Simulation summary

GGA-PBE run on Sr4Au4AsPBi2 (Imm2) (remark: doubtful: it includes the strain energy of another functional's geometry) finished: energy relative to the composition-weighted average of Sr2Au2AsBi and Sr2Au2PBi in their P-6m2 forms = -1.390 meV per atom